According to r2SCAN meta-GGA, the Nb-Mo compound Nb$_{2}$Mo$_{3}$ [#123] has a mean Bader basin volume (Nb) of 14.9 Å³ and a mean Bader basin volume (Mo) of 17.5 Å³. At the HSE06 hybrid DFT level, YbSn(PO$_{4}$)$_{2}$ [#15] shows a theoretical band gap of 0.77 eV. According to r2SCAN meta-GGA, hexagonal BaVSe3 [P63/mmc] has a quadrupole coupling size (V) of 0.474 MHz, a highest NQR line (V) of 0.101 MHz, a field gradient Vzz (Se) of -5.81 ×10²¹ V/m² and a field gradient's asymmetry (Se) of 0.00. At the r2SCAN meta-GGA level, La2InSn8 [P4/mmm] shows a theoretical band gap with spin-orbit coupling of 0.00 eV. According to HSE06 hybrid DFT, apatite-type Ba$_{2}$La$_{3}$Si$_{3}$O$_{12}$F has a theoretical least direct gap of 6.68 eV and a theoretical band gap with spin-orbit coupling of 6.67 eV. At the r2SCAN meta-GGA level, CeMgN2 [Pnma] shows an energy above hull of 0.0 meV/atom, a cohesive energy of 5.14 eV/atom and a density of 6.10 g/cm³. According to r²SCAN+rVV10, UCl3·6H2O [P2/c] has a mean Bader basin volume (U) of 19.3 Å³, a mean Bader basin volume (O) of 17.8 Å³, a mean Bader basin volume (H) of 2.1 Å³ and a mean Bader basin volume (Cl) of 33.0 Å³. According to r2SCAN meta-GGA, GdMgZn2 [Fm-3m] has a states at the Fermi level of 0.33 per eV per atom. At the r²SCAN+SOC level, the calcium tin chloride CaSnCl$_{6}$ [#12] shows a valence spin splitting of 0.00 meV, a valence spin splitting coefficient α of 0.00 eV Å, a conduction spin splitting of 0.00 meV and a conduction spin splitting coefficient α of 0.00 eV Å. At the r²SCAN+U shifted to the HSE06 gap level, SrLaFeRuO6 [Pc] shows a refractive index at long wavelengths of 2.71, an electronic permittivity of 7.37, a refractive index at 589 nm of 2.02, a birefringence at long wavelengths of 0.308, a birefringence at 589 nm of 2.385 and an onset of direct absorption at 1 per μm of 1.79 eV. At the r²SCAN+U level, BaMnAlF7 [C2/c] shows a mean Bader basin volume (Ba) of 23.2 Å³, a mean Bader basin volume (Mn) of 10.0 Å³, a mean Bader basin volume (Al) of 3.0 Å³ and a mean Bader basin volume (F) of 13.3 Å³. According to r2SCAN meta-GGA, α-NaVO3 [C2/c] has a distance to the next valence band of 0.00 eV.